Within HSE, Nb₂RuAg [#123] (remark: without LO-TO splitting) is found to have a top optical phonon of 253 cm⁻¹.

Within HSE, MgPbSe₂ [#31] (remark: without LO-TO splitting) is found to have a top optical phonon of 252 cm⁻¹.

Within GGA-PBEsol, rock-salt InTe (+1.5% shear deformation between [001] and [110]) (remark: without LO-TO splitting) is found to have a top optical phonon of 90 cm⁻¹.

Within r²SCAN+D3(BJ)-ATM, RbLiGeF₆ [#149] (in the CsLiGeF₆ lattice) (remark: without LO-TO splitting) is found to have a top optical phonon of 603 cm⁻¹.